sapphire (alumina), O vacancy, charge -1, spin 1/2, about C1 symmetry, nucleus: O with 4 Al at 1.84 to 2.04 Å, 2.04 Å from the atom with the most spin by HSE06 (remark: this charge is never the stable one) → p contribution to the site's PAW-sphere spin magnetisation 0.025 electrons
quartz (silica) [P3_221], defect pair of Li in an interstitial position and a Si vacancy, charge -2, spin 1/2, about C1 symmetry, nucleus: O with 2 Si at 1.61 to 1.64 Å, 2.62 Å from the atom with the most spin by HSE06 (remark: HSE06, which gave the structure, may spread the hole too far) → p contribution to the site's PAW-sphere spin magnetisation 0.011 electrons